DFT results

We ran r2SCAN with HSE06's shift on amorphous Si51Ca31P18 oxide (remark: a learned potential made the glass) and found that its calculated E_g (Tauc) is 6.99 eV and its n(633 nm) is 1.561.